Simulation summary

r²SCAN+D3(BJ) gives a neutral Se vacancy (site 5 of 7) in Hf2Zr2SSe7 in P3m1 (48-atom cell) (remark: doubtful: the moment doesn't fit the electron count, so bands are partly filled on this k-mesh) a net spin magnetisation per cell of 1.172 μ_B and a largest atomic spin magnetic moment of 0.136 μ_B.